Task: estimate the harmonic transition-state theory on optB88-vdW//rev-vdW-DF2 result for CH3CH(ads) → CH3(ads) + CH(ads) on mixed-terminated (Al/Ir) IrAl(110) (remark: the same calculation in rev-vdW-DF2 missed its lab check on barriers).
Answer: log10 of the forward rate constant in s⁻¹ at 200 °C 0.2, log10 of the forward rate constant in s⁻¹ at 300 °C 2.5, log10 of the forward rate constant in s⁻¹ at 400 °C 4.1 and log10 of the reverse reaction rate per site in s⁻¹ at unit coverages and 300 °C 3.6

Task: estimate the harmonic transition-state theory on RPBE//rev-vdW-DF2 result for scission of surface-bound SiH2CH3 into surface-bound CH3 and SiH2 on W(110).
Answer: log10 of the forward rate constant in s⁻¹ at 200 °C 0.1, log10 of the forward rate constant in s⁻¹ at 300 °C 2.3, log10 of the forward rate constant in s⁻¹ at 400 °C 3.9 and log10 of the reverse reaction rate per site in s⁻¹ at unit coverages and 300 °C 3.9

Task: estimate the harmonic transition-state theory on rev-vdW-DF2 result for the reaction CCHCHCHCCCH2CO* → CH2CCCHCHCHC* + CO* on Rh(211) (remark: this method missed its lab check on barriers).
Answer: log10 of the forward rate constant in s⁻¹ at 200 °C 10.0, log10 of the forward rate constant in s⁻¹ at 300 °C 10.6, log10 of the forward rate constant in s⁻¹ at 400 °C 11.0 and log10 of the reverse reaction rate per site in s⁻¹ at unit coverages and 300 °C 1.5

Task: estimate the harmonic transition-state theory on rev-vdW-DF2 result for CH3C(a) → CH2C(a) + H(a) on the Mo(111) facet (remark: this method missed its lab check on barriers).
Answer: log10 of the forward rate constant in s⁻¹ at 200 °C 10.4, log10 of the forward rate constant in s⁻¹ at 300 °C 10.8, log10 of the forward rate constant in s⁻¹ at 400 °C 11.1 and log10 of the reverse reaction rate per site in s⁻¹ at unit coverages and 300 °C 7.2

Task: estimate the harmonic transition-state theory on optB88-vdW//rev-vdW-DF2 result for MoF5(a) + H(a) → MoF4(a) + HF(a) on tetragonal MoSi2(112) (Si-terminated) (remark: the same calculation in rev-vdW-DF2 missed its lab check on barriers; only an estimate, as no saddle converged; further bonds break past the saddle).
Answer: log₁₀(k1/s⁻¹), forward step, per site with θ = 1 for each adsorbed reactant, T = 200 °C -3.5, log₁₀(k1/s⁻¹), forward step, per site with θ = 1 for each adsorbed reactant, T = 300 °C -0.4, log₁₀(k1/s⁻¹), forward step, per site with θ = 1 for each adsorbed reactant, T = 400 °C 1.7 and log10 of the reverse reaction rate per site in s⁻¹ at unit coverages and 300 °C 7.7

Q: What does harmonic transition-state theory on optB88-vdW//rev-vdW-DF2 give for the surface step CCHCHCHCO* + O* → CCHCCHCO* + OH* on the (0001) face of cobalt (remark: the same calculation in rev-vdW-DF2 missed its lab check on barriers)?
A: The log₁₀(k1/s⁻¹), forward step, per site with θ = 1 for each adsorbed reactant, T = 200 °C is -0.9, the log₁₀(k1/s⁻¹), forward step, per site with θ = 1 for each adsorbed reactant, T = 300 °C is 1.6, the log₁₀(k1/s⁻¹), forward step, per site with θ = 1 for each adsorbed reactant, T = 400 °C is 3.4 and the log10 of the reverse reaction rate per site in s⁻¹ at unit coverages and 300 °C is 4.4.

Task: estimate the harmonic transition-state theory on optB88-vdW//rev-vdW-DF2 result for the reaction (Cp)* → CHCHCHCHCH* on N/Ti-terminated TiN(100) (remark: the same calculation in rev-vdW-DF2 missed its lab check on barriers).
Answer: log10 of the forward rate constant in s⁻¹ at 200 °C -12.5, log10 of the forward rate constant in s⁻¹ at 300 °C -8.2, log10 of the forward rate constant in s⁻¹ at 400 °C -5.1 and log₁₀ of the backward rate constant kb (s⁻¹) at 300 °C 9.9

Q: What does harmonic transition-state theory on rev-vdW-DF2 give for Al–CH3 bond cleavage in adsorbed Al(CH3), giving Al* + CH3*, on Al/Sc-terminated Al3Sc(111) (remark: this method missed its lab check on barriers; a stray imaginary mode, so a lower structure may lie near)?
A: The log10 of the forward rate constant in s⁻¹ at 200 °C is 1.0, the log10 of the forward rate constant in s⁻¹ at 300 °C is 3.2, the log10 of the forward rate constant in s⁻¹ at 400 °C is 4.7 and the log10 of the reverse reaction rate per site in s⁻¹ at unit coverages and 300 °C is 6.4.

Task: estimate the harmonic transition-state theory on r²SCAN+rVV10//rev-vdW-DF2 result for the reaction Co(Me-amd)* → Co* + Me-amd* on Si-terminated CoSi2(111) (Me-amd: N,N'-dimethylacetamidinate) (remark: the same calculation in rev-vdW-DF2 missed its lab check on barriers; no saddle was found on the path).
Answer: log10 of the forward rate constant in s⁻¹ at 200 °C 4.0, log10 of the forward rate constant in s⁻¹ at 300 °C 5.5, log10 of the forward rate constant in s⁻¹ at 400 °C 6.7 and log10 of the reverse reaction rate per site in s⁻¹ at unit coverages and 300 °C 5.4

Task: estimate the harmonic transition-state theory on optB88-vdW//rev-vdW-DF2 result for the surface step CH3C(C)CC(CH2)CH2* + O* → CH3C(C)CC(CH)CH2* + OH* on the (10-15) face of ruthenium (remark: the same calculation in rev-vdW-DF2 missed its lab check on barriers).
Answer: log₁₀(k1/s⁻¹), forward step, per site with θ = 1 for each adsorbed reactant, T = 200 °C -2.5, log₁₀(k1/s⁻¹), forward step, per site with θ = 1 for each adsorbed reactant, T = 300 °C 0.3, log₁₀(k1/s⁻¹), forward step, per site with θ = 1 for each adsorbed reactant, T = 400 °C 2.3 and log10 of the reverse reaction rate per site in s⁻¹ at unit coverages and 300 °C 2.7

Task: estimate the harmonic transition-state theory on rev-vdW-DF2 result for the RuH2(PF3)2_ads → RuH(PF3)2_ads + H_ads step on the Ru/Si-terminated surface of CsCl-type RuSi(110) (remark: this method missed its lab check on barriers).
Answer: log10 of the forward rate constant in s⁻¹ at 200 °C 8.6, log10 of the forward rate constant in s⁻¹ at 300 °C 9.4, log10 of the forward rate constant in s⁻¹ at 400 °C 9.9 and log10 of the reverse reaction rate per site in s⁻¹ at unit coverages and 300 °C 10.3

Q: What does harmonic transition-state theory on rev-vdW-DF2 give for the reaction cyclo[CH2CH2CH2CH2CH2CH2CH2CH2]* → cyclo[CH2CH2CH2CH2CH2CH2CH2CH]* + H* on Si-terminated IrSi(011) (axes b < a < c) (remark: this method missed its lab check on barriers)?
A: The log10 of the forward rate constant in s⁻¹ at 200 °C is 2.5, the log10 of the forward rate constant in s⁻¹ at 300 °C is 4.2, the log10 of the forward rate constant in s⁻¹ at 400 °C is 5.4, the log10 of the reverse reaction rate per site in s⁻¹ at unit coverages and 300 °C is 1.2 and the reactive sticking coefficient at 300 °C (log10) is -6.8.

Q: What does harmonic transition-state theory on rev-vdW-DF2 give for the reaction CH2CHCH2* → CH2CHCH* + H* on Co/Si-terminated CoSi(100) precovered with 13.7 Si per nm² (1.17 nm² cell) (remark: this method missed its lab check on clean surfaces' barriers; the surface itself rearranges; the layer rearranges into a higher form than its reference, and a lower one may exist; the barrier may be far too high, as the path may not begin at the reactant's lowest pose)?
A: The log10 of the forward rate constant in s⁻¹ at 200 °C is -6.3, the log10 of the forward rate constant in s⁻¹ at 300 °C is -2.8 and the log10 of the forward rate constant in s⁻¹ at 400 °C is -0.2.

Q: What does harmonic transition-state theory on RPBE//rev-vdW-DF2 give for SiO* dissociation to O* and Si* on the Si-terminated (112) surface of tetragonal WSi2?
A: The log10 of the forward rate constant in s⁻¹ at 200 °C is 7.8, the log10 of the forward rate constant in s⁻¹ at 300 °C is 8.6, the log10 of the forward rate constant in s⁻¹ at 400 °C is 9.2 and the reactive sticking coefficient at 300 °C (log10) is 0.0.

Q: What does harmonic transition-state theory on r²SCAN+rVV10//rev-vdW-DF2 give for the reaction Ir(cyclo[C(CHCH3)CHCHCHCH])* → Ir* + cyclo[C(CHCH3)CHCHCHCH]* on Ir(111) (remark: the same calculation in rev-vdW-DF2 missed its lab check on barriers)?
A: The log10 of the forward rate constant in s⁻¹ at 200 °C is -0.6, the log10 of the forward rate constant in s⁻¹ at 300 °C is 1.7, the log10 of the forward rate constant in s⁻¹ at 400 °C is 3.3 and the log10 of the reverse reaction rate per site in s⁻¹ at unit coverages and 300 °C is 1.9.

Q: What does harmonic transition-state theory on RPBE//rev-vdW-DF2 give for the reaction Al(CH3)2Cl* → Al(CH3)Cl* + CH3* on Al-terminated γ-TiAl(110)?
A: The log10 of the forward rate constant in s⁻¹ at 200 °C is 11.8, the log10 of the forward rate constant in s⁻¹ at 300 °C is 12.0, the log10 of the forward rate constant in s⁻¹ at 400 °C is 12.1, the log10 of the reverse reaction rate per site in s⁻¹ at unit coverages and 300 °C is 9.4 and the reactive sticking coefficient at 300 °C (log10) is -2.1.